Simulation summary

4H-SiC [P63mc], Sc on Si's site next to Sc on Si's site, 4H polytype, charge -1, spin 1/2, on the quasi-cubic site of Si and the quasi-cubic site of Si, about C1 symmetry, nucleus: C with 4 Si at 1.89 to 1.92 Å, 3.02 Å from the atom with the most spin by HSE06 => ¹³C hyperfine tensor eigenvalue with the smallest absolute value 5.32 MHz, A(¹³C) principal value (second largest in magnitude) 5.52 MHz, ¹³C hyperfine principal value Azz (largest in magnitude) 16.9 MHz, core-polarization contribution to the ¹³C isotropic hyperfine coupling constant -3.82 MHz
C (carbon) [Fd-3m, cubic], N at a substitutional site next to Al at a substitutional site, charge +1, spin 1/2, about Cs symmetry, nucleus: C with 4 C at 1.52 to 1.55 Å, 2.36 Å from the atom with the most spin, mean of 2 alike, the higher in isotropic coupling's size of 2 such by HSE06 (remark: probably depends on the cell's size) => ¹³C hyperfine tensor eigenvalue with the smallest absolute value 4.25 MHz, A(¹³C) principal value (second largest in magnitude) 4.49 MHz, ¹³C hyperfine principal value Azz (largest in magnitude) 14.8 MHz, core-polarization contribution to the ¹³C isotropic hyperfine coupling constant -3.70 MHz